Simulation summary

bare TiN(100) slab, reaction Ru(PhEt)(Et-chd) → Ru(PhEt)* + Et-chd* (Ru(PhEt)(Et-chd) = (1-ethyl-1,4-cyclohexadiene)(ethylbenzene)ruthenium) at a full inhibitor layer of acetic acid (bound by AcOH → C2H3O2* + ½ H2; 5.6 per nm²), 1.78 nm² cell, gas at 10 Pa
functional: transition-state theory on rev-vdW-DF2//r2SCAN+rVV10
remark: not checked against measurements; a structure isn't fully relaxed; from a constrained structure, not a true saddle; its electronic state is in doubt; the final products' energy is unknown; with estimated vibrations
log10 of the net rate per site in s⁻¹, ignoring competing reactions (150 °C): -59.6
log10 of the net rate per site in s⁻¹, ignoring competing reactions (250 °C): -48.4
log10 of the net rate per site in s⁻¹, ignoring competing reactions (350 °C): -40.9

single gas-phase pair of neutral Ca and As atoms, lowest electronic state found, head-on collision, by centre-of-mass energy
functional: scalar-relativistic LDA
remark: not checked against measurements
distance of closest approach (at 1 eV): 1.886 Å
distance of closest approach (at 3 eV): 1.770 Å
distance of closest approach (at 10 eV): 1.552 Å
distance of closest approach (at 30 eV): 1.299 Å
distance of closest approach (at 100 eV): 1.022 Å
distance of closest approach (at 300 eV): 0.763 Å

single gas-phase pair of neutral Sb and Os atoms, lowest electronic state found
functional: scalar-relativistic r2SCAN
highest occupied orbital energy (0.9 Å apart): -4.13 eV
highest occupied orbital energy (1 Å apart): -4.56 eV
highest occupied orbital energy (1.1 Å apart): -4.39 eV
highest occupied orbital energy (1.2 Å apart): -4.08 eV
highest occupied orbital energy (1.3 Å apart): -3.69 eV
highest occupied orbital energy (1.4 Å apart): -4.67 eV

initially bare amorphous-phase InGaZnO₄ after a surface uptake of 6.9 × 10¹⁴ H atoms/cm², removal of one surface atom as H2O(g), 1.16 nm² cell
functional: HSE06//r2SCAN+rVV10
remark: not checked against measurements; a rebuilt layer, which a real surface needn't reach; an upper bound; one patch of a glass that a learned potential made
removal energy (at the easiest site found, with any ligands taken from the surface): 0.77 eV

gaseous Si(SiH3)F3, name: trifluoro(silyl)silane
functional: B2GP-PLYP-D3(BJ)//ωB97X-D3(BJ)
remark: not checked against measurements; the ion is at best metastable
adiabatic electron affinity: -0.13 eV
anion vertical detachment energy: 1.38 eV

gaseous In(hfac)3, from the crystal with space group P21/c, 4 formula units per primitive cell, hypothetical packing copied from the Cr analogue
functional: rev-vdW-DF2
dipole moment: 0.08 D
mean In-O bond length: 2.160 Å

antipolar Pbca-HfO₂ with 12.5% of the host cations replaced by gadolinium and 3.12% of the oxygen sites left vacant to compensate, stress-free, one quasi-random Hf28Gd4O62 cell
functional: r2SCAN+rVV10
remark: not checked against measurements
energy relative to the polar Pca21 phase: -4.1 meV per formula unit

tetragonal (P42/nmc) ZrO2 with La on 6.25% of the cation sites, Si on 3.12% of the cation sites and compensating vacancies on 1.56% of the O sites, stress-free, one quasi-random Zr29La2SiO63 cell
functional: LDA
remark: the same calculation in r2SCAN+rVV10 missed its lab check
energy relative to the polar Pca21 phase: -56.1 meV per formula unit

amorphous In-Ga-Zn oxide (In:Ga:Zn = 1:3:6), O atom (bonded to 1 Ga and 3 Zn; 2.99 Å from the defect) at an O vacancy holding one H (charge +1; as H on metal; the missing O was bonded to 2 Ga and 2 Zn; nearest metals Ga at 1.8 Å, Ga at 2.3 Å, Zn at 2.3 Å, Zn at 2.5 Å and Zn at 3.2 Å)
functional: r2SCAN
remark: not checked against measurements; a learned potential made the glass; without the cell's charged background, about 0.2 eV higher per unit of positive charge; with the core hole its sign may differ
initial-state O 1s binding-energy shift (relative to its element's mean in the defect-free film): 0.29 eV
initial-state O 1s binding-energy shift (relative to the same atom without the defect): 0.08 eV

one nitrogen atom introduced into the amorphous TaN structure, mean over cells
functional: r2SCAN on a learned potential's geometries
remark: a learned potential made the glass; too high, as those sites weren't relaxed in DFT
median energy of its other sites above the most stable: 3.55 eV

chromium-doped ZrO₂, monoclinic P21/c polymorph, 18.8% cation-site substitution, 4.69% of O sites vacant as compensation, stress-free, one quasi-random Zr26Cr6O61 cell
functional: LDA
remark: not checked against measurements
shortest edge of the pseudocubic cell: 5.057 Å
middle edge of the pseudocubic cell: 5.077 Å
longest edge of the pseudocubic cell: 5.216 Å

gaseous SbH2Br⁻, doublet, anion of: bromodihydridoantimony
functional: ωB97X-D3(BJ)
zero-point energy: 0.339 eV